Computed values

At the r2SCAN+rVV10 level, a free-standing (110) slab of tetragonal (P42/nmc) Hf0.5Zr0.5O2 with 6 cation layers (indexed on a 3.6 × 3.6 × 5.2 Å cell, Hf and Zr in alternate planes, with 2 H2O taken up on each face per 26 Å² cell) (remark: not checked against measurements; it may have no barrier to the lower form; only metastable) shows a change from the bulk in the spacing between cation layers 1 and 2 (counted from the surface, mean of both faces) of 0.0 %, a change from the bulk in the spacing between cation layers 2 and 3 (counted from the surface, mean of both faces) of -0.3 % and a change from the bulk in the spacing between cation layers 3 and 4 (counted from the surface, mean of both faces) of 0.1 %. At the r2SCAN+rVV10 level, an unsupported 8-cation-layer (011) slab cleaved from ferroelectric o-ZrO2 (Pca21) (polar axis c, with 2 H2O taken up on each face per 38 Å² cell) (remark: not checked against measurements; it may have no barrier to the lower form; only metastable) shows a change from the bulk in the spacing between cation layers 1 and 2 (counted from the polarization's positive face) of -15.8 %, a change from the bulk in the spacing between cation layers 2 and 3 (counted from the polarization's positive face) of 9.3 %, a change from the bulk in the spacing between cation layers 3 and 4 (counted from the polarization's positive face) of -2.5 %, a change from the bulk in the spacing between cation layers 4 and 5 (counted from the polarization's positive face) of 4.0 %, a change from the bulk in the spacing between cation layers 5 and 6 (counted from the polarization's positive face) of -3.7 % and a change from the bulk in the spacing between cation layers 6 and 7 (counted from the polarization's positive face) of 5.7 %. According to r2SCAN+rVV10, a free-standing (001) slab of tetragonal (P42/nmc) HfO2 with 4 cation layers (indexed on a 3.6 × 3.6 × 5.2 Å cell, with 2 H2O taken up on each face per 25 Å² cell) (remark: not checked against measurements; the film left that phase as it relaxed, and what it became depends on the search) has a change from the bulk in the spacing between cation layers 1 and 2 (counted from the surface, mean of both faces) of 2.0 % and a change from the bulk in the spacing between cation layers 2 and 3 (counted from the surface, mean of both faces) of 1.4 %. At the r2SCAN+rVV10 level, a free-standing θ-Al2O3(001) slab (C2/m) with 6 cation layers (indexed on a 11.8 × 2.9 × 5.6 Å cell, 2×1 cell, with 1 × (3 O replaced by 2 N) on each face per 34 Å² cell) (remark: not checked against measurements) shows a change from the bulk in the spacing between cation layers 1 and 2 (counted from the surface, mean of both faces) of -6.5 %, a change from the bulk in the spacing between cation layers 2 and 3 (counted from the surface, mean of both faces) of -0.1 % and a change from the bulk in the spacing between cation layers 3 and 4 (counted from the surface, mean of both faces) of 0.0 %. At the r2SCAN+rVV10 level, a free-standing (110) film of 6 cation layers cut from anatase (I41/amd) TiO2 (bare) (remark: this method missed its lab check) shows a change from the bulk in the spacing between cation layers 1 and 2 (counted from the surface, mean of both faces) of -44.2 %, a change from the bulk in the spacing between cation layers 2 and 3 (counted from the surface, mean of both faces) of 31.3 % and a change from the bulk in the spacing between cation layers 3 and 4 (counted from the surface, mean of both faces) of -25.8 %.